Simulation summary

r²SCAN+rVV10 run on a shorted capacitor of wurtzite AlN (0001) between Pt(111) electrodes, 8 cation planes thick, fcc Pt strained to fit the film, abrupt single-domain model, with 1/3 N removed for each outermost cation at its top interface, polarized away from the top interface, planes counted from the interface that the polarization points away from (remark: not checked against measurements; an electrode reconstructed) finished: mean cation Bader charge in cation plane 7 = 2.40 e, mean cation Bader charge in cation plane 8 = 2.35 e
HSE06 on r²SCAN geometries run on a-Ga-Zn-O (cation ratio Ga:Zn = 1:5), O atom (bonded to 1 Ga and 2 Zn; 2.64 Å from the defect) at interstitial H (charge -1; as a hydroxyl; nearest metals Zn at 2.3 Å, Zn at 2.5 Å, Zn at 2.8 Å, Zn at 3.0 Å and Zn at 3.4 Å) (remark: such values missed their lab check; a learned potential made the glass; metals trap two of the electrons, and in HSE06 such forms are almost never as stable as charge +1; includes a lasting rearrangement of the glass) finished: quadrupole coupling C_Q of ¹⁷O = 4.06 MHz
HSE06 on r²SCAN+rVV10 geometries run on t-HfO2 (112) slab in vacuum (P42/nmc, 8 cation layers), indexing cell 3.6 Å × 3.6 Å × 5.2 Å, HF uptake of 1 per 36 Å² per side (remark: not checked against measurements; the bare film is only metastable; it may have no barrier to the lower form; sensitive to the arrangement of H; only metastable) finished: change in ionisation energy from the bare film (from the bulk band edge, mean of both faces) = 2.63 eV
r²SCAN+rVV10 run on amorphous InGaZnO4 with 6.9 OH per nm², band of the bend of OH bonded to Ga and In (the higher in wavenumber of 2 such; one mode per cell) at the reacting site after the step O-Si(SiCl3)Cl2* + H2O → O-Si(SiCl3)Cl(OH)* + HCl (earlier: Si2Cl6 binds at O-H and loses Cl as HCl; SiCl3 = trichlorosilyl), 1.2 nm² cell (remark: not checked against measurements; one small patch, and a learned potential made the glass; the product may have lower forms) finished: infrared intensity (per cell, field normal to the surface) = 4.5 km/mol
ωB97M-V/SMD//B3LYP-D4 with no outer waters run on [Co(NO3)2(H2O)4]⁺ dissolved in water, octahedral, singlet, ligand bound by 2 O; ligand, in any protonation state: nitrate finished: intrinsic atomic orbital charge on Co = 1.49 e, mean intrinsic atomic orbital charge per NO3 ligand = -0.65 e, mean intrinsic atomic orbital charge per water ligand = 0.20 e, intrinsic atomic orbital charge on the most positive H = 0.456 e
DD-PBE0 on HSE06 geometries run on InP, P monovacancy next to P-site S, charge +1, spin 1/2, about C1 symmetry, nucleus: P with 4 In at 2.54 to 2.56 Å, 2.56 Å from the atom with the most spin (remark: this charge is never the stable one; the isotropic part lacks core polarization) finished: isotropic ³¹P hyperfine coupling a = 125 MHz, axial ³¹P hyperfine coupling b (A∥ = a + 2b) = 23.3 MHz
DD-r²SCAN run on AlN, Al-site Y next to Al-site Si, minimum-energy configuration at every charge state (remark: not checked against measurements) finished: lowest principal value of the elastic dipole (positive if it expands the crystal) (charge -1, Fermi level at the valence band top) = 12.1 eV, middle principal value of the elastic dipole (positive if it expands the crystal) (charge -1, Fermi level at the valence band top) = 19.5 eV, highest principal value of the elastic dipole (positive if it expands the crystal) (charge -1, Fermi level at the valence band top) = 27.9 eV
r²SCAN on r²SCAN+rVV10 geometries run on clean (111) surface of iridium, adsorbed product of the step TiCl4 → TiCl3* + Cl*, surface coverage 0.98 nm⁻² (remark: the product may have lower forms) finished: work function with the adsorbate = 5.39 eV
TASK on r²SCAN geometries run on Ge-substituted cubic BN (F-43m) ([Ge] = 5.3×10²¹ cm⁻³, 6.25% of B sites), neutral dopants in a periodic supercell, undoped r2SCAN lattice parameters, without SOC (remark: not checked against measurements) finished: number of free electrons per dopant = 1
HISS run on Si dangling bond with one O and two Si back-bonds near the interface of SiO2 on Si(001) (model 3), 0.7 Å into the Si from interface 2, total charge -1, reaction: Si-H + H in a bond of the channel → bare Si + H2 (remark: one path at one site in one model; the bonds that change differ from those named; the products have a lower arrangement; the same calculation in HSE06 missed its lab check) finished: reaction energy (final less initial state) = 0.96 eV
r²SCAN+rVV10 run on zinc blende Al0.75Sc0.25N with As on 8.33% of the anion sites, stress-free, one quasi-random Al36Sc12N44As4 cell finished: effective coordination number of Al = 3.7, mean bond length of Al = 1.912 Å, effective coordination number of Sc = 3.8, mean bond length of Sc = 2.104 Å, effective coordination number of N = 3.8, mean bond length of N = 1.938 Å
DFT (r2SCAN) run on non-crystalline In–Ga–Zn oxide with [In]:[Ga]:[Zn] = 10:1:1, In atom (bonded to 6 O at 2.09 to 2.40 Å) (the lower in coupling of 2 such), pristine, quenched model 6 (remark: such values missed their lab check, which had only other elements; a learned potential made the glass) finished: quadrupole coupling C_Q of ¹¹⁵In = -143 MHz, field-gradient asymmetry η = 0.57
harmonic transition-state theory on rev-vdW-DF2 run on SiH2I2* → SiHI2* + H* on Si-terminated PtSi(011) (b < a < c) with 15.8 Si nm⁻² preadsorbed, cell cross-section 1.58 nm^2 (remark: this method missed its lab check on clean surfaces' barriers; the surface itself rearranges; the layer rearranges into a lower form than its reference; an adsorbed state may be short-lived; the search may have missed a lower arrangement of the layer) finished: log10 of the backward rate constant in s⁻¹ (300 °C, per site at unit coverages) = -1.6
r²SCAN on r²SCAN+rVV10 geometries run on free-standing SnO2(100) thin film (rutile, P42/mnm, 6 cation layers), 2×1 supercell, on each face 1 × (3 O → 2 N) per 30 Å² (remark: not checked against measurements) finished: surface energy (mean of both faces, relative to the crystal and free NH3 and H2O at 0 K) = 3.6 J/m², energy relative to the bulk rutile (P42/mnm) phase and free NH3 and H2O at 0 K = 1139.8 meV per cation, energy change from the bare film (per 3 O replaced by 2 N, taking up NH3 and giving off H2O, negative if favorable) = 4.083 eV, magnitude of the difference between its faces' vacuum levels = 0.00 eV
DFT (r2SCAN) run on Hf [P63/mmc], W on Hf's site at the I2 stacking fault on (0001) (remark: this method missed its lab check; a lower structure may be missing) finished: change in the fault energy per 1% of sites (estimated for a dilute random solution) = -16.1 mJ/m²
rev-vdW-DF2 run on Ti antisite (Si site, 0.7 Å below the surface) in Si/Ti-terminated TiSi(210), cell axes ordered b < c < a (remark: this method missed its lab check on pure metals) finished: substitution energy (Ti taken from solid Ti, Si returned to solid Si) = 2.34 eV, segregation energy (from the like site 5.0 Å deep, negative if this site is favored) = -0.29 eV